Formula  Case  Functional  Remark  Result
3C-SiC crystal (F-43m) with 1.5×10²¹ vanadium atoms per cubic centimeter incorporated on 3.12% of its carbon sites  ordered doping, neutral 3m-symmetry centers, lattice parameters constrained to undoped r2SCAN values, excluding spin-orbit coupling  LAK on r2SCAN geometries  not checked against measurements  magnetic moment per dopant 3 μB; magnetic moment on V 1.64 μB; magnetic moment on V's neighbors 0.06 μB
MgZnO2 (Pmc2₁) containing 6.6×10²⁰ cm⁻³ Mo dopants on Mg sites (Mo occupancy of 3.12% of the Mg sites)  ordered alloy, periodic array of neutral dopants, at the undoped r2SCAN lattice, site symmetry 1, no spin-orbit coupling  TASK on r2SCAN geometries  not checked against measurements; another form is close in energy, and other methods may prefer it; dopant states pin the Fermi level, so the carrier count is an estimate  magnetic moment per dopant 3.45 μB; magnetic moment on Mo 2.69 μB; magnetic moment on Mo's neighbors 0.11 μB
2H-MoS2 (P63/mmc) with a substitutional Cl_S density of 7.7×10²⁰ cm⁻³ (2.08% of the S sublattice)  bulk vdW solid, neutral dopant array, undoped-host lattice parameters from r2SCAN+rVV10, site point group m, SOC off  r2SCAN on r2SCAN+rVV10 geometries  not checked against measurements; another form is close in energy, and other methods may prefer it  magnetic moment per dopant 1 μB; magnetic moment on Cl 0.07 μB; magnetic moment on Cl's neighbors 0.84 μB
2H-phase MoS2 (P63/mmc) with 6.25% substitution of F for S (dopant density 2.3×10²¹ cm⁻³)  bulk vdW solid, neutral dopant array, undoped-host lattice parameters from r2SCAN+rVV10, site point group m, SOC off  HSE06 on r2SCAN+rVV10 geometries  not checked against measurements; another form is close in energy, and other methods may prefer it  magnetic moment per dopant 1 μB; magnetic moment on F 0.05 μB; magnetic moment on F's neighbors 0.96 μB
Zn2SnO4 (P4122) with 12.5% W substitution for Sn (1.5×10²¹ cm⁻³)  periodic dopants in the neutral charge state, lattice vectors of the r2SCAN-relaxed undoped host, spin-orbit effects omitted  TASK on r2SCAN geometries  not checked against measurements  magnetic moment per dopant 2 μB; magnetic moment on W 1.66 μB; magnetic moment on W's neighbors -0.06 μB
Zn2SnO4 (P4122) with Mo on 12.5% of the Sn sites (1.5×10²¹ cm⁻³)  periodic array of neutral dopants, at the undoped r2SCAN lattice, no spin-orbit coupling  TASK on r2SCAN geometries  not checked against measurements  magnetic moment per dopant 2 μB; magnetic moment on Mo 1.80 μB; magnetic moment on Mo's neighbors -0.04 μB
α-Ga2O3 (R-3c) with Ta on 3.12% of the Ga sites (1.3×10²¹ cm⁻³)  periodic array of neutral dopants, at the undoped r2SCAN lattice, site symmetry 1, no spin-orbit coupling  LAK on r2SCAN geometries  not checked against measurements; another form is close in energy, and other methods may prefer it  magnetic moment per dopant 1.02 μB; magnetic moment on Ta 0.73 μB; magnetic moment on Ta's neighbors 0.03 μB
InP (F-43m) with C on 1.56% of the In sites (3.1×10²⁰ cm⁻³)  periodic array of neutral dopants, at the undoped r2SCAN+rVV10 lattice, site symmetry 3m, no spin-orbit coupling  LAK on r2SCAN geometries  not checked against measurements; another form is close in energy, and other methods may prefer it  magnetic moment per dopant 1 μB; magnetic moment on C 0.35 μB; magnetic moment on C's neighbors 0.00 μB
bulk ZnSe (F-43m) in which 3.12% of the zinc sites are occupied by gallium (impurity density 6.9×10²⁰ cm⁻³)  periodic dopants in the neutral charge state, lattice vectors of the r2SCAN-relaxed undoped host, spin-orbit effects omitted  TASK on r2SCAN geometries  not checked against measurements; its carriers are neither clearly free nor bound  magnetic moment per dopant 1 μB; magnetic moment on Ga 0.36 μB; magnetic moment on Ga's neighbors 0.31 μB
hexagonal GaN (P63mc) with Hg substituting for 6.25% of the Ga atoms (2.7×10²¹ cm⁻³)  periodic dopants in the neutral charge state, lattice vectors of the r2SCAN-relaxed undoped host, spin-orbit effects omitted  HSE06 on r2SCAN geometries  not checked against measurements  magnetic moment per dopant 1 μB; magnetic moment on Hg 0.09 μB; magnetic moment on Hg's neighbors 0.70 μB
γ-InSe:Cl (R3m) with 6.25% of Se replaced by Cl (1.1 × 10^21 cm^-3)  bulk layered compound, periodically repeated neutral dopant, 3-fold In-coordinated site in the top half of its layer along z, undoped r2SCAN+rVV10 lattice parameters, scalar-relativistic  TASK on r2SCAN+rVV10 geometries  not checked against measurements; its carriers are neither clearly free nor bound  magnetic moment per dopant 0.91 μB; magnetic moment on Cl 0.08 μB; magnetic moment on Cl's neighbors 0.16 μB
MgZnO2(Pmc21):Nb_Mg 6.25%, 1.3×10²¹ cm⁻³  ordered alloy, periodic dopants in charge state q = 0, undoped lattice parameters from r2SCAN, w/o SOC  TASK on r2SCAN geometries  not checked against measurements  magnetic moment per dopant 2.04 μB; magnetic moment on Nb 1.58 μB; magnetic moment on Nb's neighbors 0.01 μB
GaAlAs2 (P-4m2) with O on 3.12% of the As sites (6.8×10²⁰ cm⁻³)  ordered alloy, periodic array of neutral dopants, at the undoped r2SCAN lattice, site symmetry m, no spin-orbit coupling  LAK on r2SCAN geometries  not checked against measurements; another form is close in energy, and other methods may prefer it  magnetic moment per dopant 1 μB; magnetic moment on O 0.06 μB; magnetic moment on O's neighbors 0.26 μB
SiGe:V (F-43m, [V] = 1.5×10²¹ cm⁻³, 6.25% of the Ge sublattice)  ordered alloy, periodic dopants in charge state q = 0, undoped lattice parameters from r2SCAN, w/o SOC  HSE06 on r2SCAN geometries  not checked against measurements; unreliable, as the coarse k-mesh may polarize the carriers falsely; its carriers are neither clearly free nor bound  magnetic moment per dopant 3 μB; magnetic moment on V 2.33 μB; magnetic moment on V's neighbors -0.01 μB
ZnO (P63mc) with Ce on 2.78% of the Zn sites (1.2×10²¹ cm⁻³)  periodic array of neutral dopants, at the undoped r2SCAN lattice, site symmetry m, no spin-orbit coupling  TASK on r2SCAN geometries  not checked against measurements; another form is close in energy, and other methods may prefer it  magnetic moment per dopant 0.98 μB; magnetic moment on Ce 0.89 μB; magnetic moment on Ce's neighbors -0.04 μB
2H-WS2 (P63/mmc) with a substitutional Ge_S density of 7.7×10²⁰ cm⁻³ (2.08% of the S sublattice)  bulk layered crystal, periodic neutral dopants, undoped r2SCAN+rVV10 lattice, site symmetry 3m, no SOC  TASK on r2SCAN+rVV10 geometries  not checked against measurements; another form is close in energy, and other methods may prefer it  magnetic moment per dopant 1.99 μB; magnetic moment on Ge 0.30 μB; magnetic moment on Ge's neighbors 0.89 μB
bulk InP (F-43m) in which 3.12% of the indium sites are occupied by zirconium (impurity density 6.1×10²⁰ cm⁻³)  dopants neutral and periodically arranged, cell fixed at undoped r2SCAN+rVV10, Wyckoff site symmetry -42m, no SOC  DFT-r2SCAN  not checked against measurements; another form is close in energy, and other methods may prefer it; dopant states pin the Fermi level, so the carrier count is an estimate  magnetic moment per dopant 0.95 μB; magnetic moment on Zr 0.49 μB; magnetic moment on Zr's neighbors -0.03 μB
hexagonal GaN (P63mc) with Hg substituting for 2.78% of the Ga atoms (1.2×10²¹ cm⁻³)  periodic dopants in the neutral charge state, lattice vectors of the r2SCAN-relaxed undoped host, spin-orbit effects omitted  HSE06 on r2SCAN geometries  not checked against measurements  magnetic moment per dopant 1 μB; magnetic moment on Hg 0.07 μB; magnetic moment on Hg's neighbors 0.53 μB
crystalline InGaZnO4 (R3m) at a substitutional Pb doping level of 3.1×10²¹/cm³ (Ga-site fraction 25%)  non-SOC calculation, crystal with distinct Ga and Zn layers, ordered array of charge-neutral dopants, undoped lattice constants from r2SCAN  TASK on r2SCAN geometries  not checked against measurements; its carriers are neither clearly free nor bound  magnetic moment per dopant 0.74 μB; magnetic moment on Pb 0.25 μB; magnetic moment on Pb's neighbors 0.45 μB
Tl-substituted 3C-SiC (F-43m, 1.56% of the Si sublattice, dopant concentration 7.6×10²⁰ cm⁻³)  periodic dopants in the neutral charge state, lattice vectors of the r2SCAN-relaxed undoped host, spin-orbit effects omitted  TASK on r2SCAN geometries  not checked against measurements; its carriers are neither clearly free nor bound  magnetic moment per dopant 0.97 μB; magnetic moment on Tl 0.07 μB; magnetic moment on Tl's neighbors 0.28 μB
AlN (P63mc) with Te on 6.25% of the N sites (3.0×10²¹ cm⁻³)  periodic array of neutral dopants, at the undoped r2SCAN lattice, no spin-orbit coupling  TASK on r2SCAN geometries  not checked against measurements; the structure may be peculiar to so small a cell  magnetic moment per dopant 1 μB; magnetic moment on Te 0.00 μB; magnetic moment on Te's neighbors 0.27 μB
SiGe (F-43m) with V on 6.25% of the Si sites (1.5×10²¹ cm⁻³)  ordered alloy, periodic array of neutral dopants, at the undoped r2SCAN lattice, no spin-orbit coupling  HSE06 on r2SCAN geometries  not checked against measurements; unreliable, as the coarse k-mesh may polarize the carriers falsely; its carriers are neither clearly free nor bound  magnetic moment per dopant 3 μB; magnetic moment on V 2.41 μB; magnetic moment on V's neighbors 0.00 μB